{"formula": "Al12P9Sb2As", "sg": "No. 8", "xc": "SevenNet-0 (machine-learned potential)", "K0 [GPa]": 78}
{"formula": "MgZnNF", "sg": "No. 187", "case": "(11-20)-oriented surface, 7.0 Å thick layer", "xc": "PBEsol+D3", "ionization potential [eV]": 4.59}
{"formula": "wurtzite AlN", "case": "(10-10)-oriented surface, 8.0 Å thick layer", "xc": "HSE06@PBE", "ionization potential [eV]": 6.51, "measured": "AlN (P63mc): ionisation energy 9.5 eV (air-exposed epitaxial film, unchanged after sputter and anneal, synchrotron ARUPS)"}
{"formula": "FeNiB2", "sg": "No. 38", "case": "Co_Fe defect, 25% Co doping", "xc": "PBEsol", "lattice parameter along the a axis [angstrom]": 2.995, "unit-cell parameter b [angstrom]": 2.851, "length of lattice vector c [angstrom]": 7.259, "mean dopant–neighbour distance over the 7 closest atoms [angstrom]": 2.114, "ΔV/V (per-atom volumes) [%]": -0.186}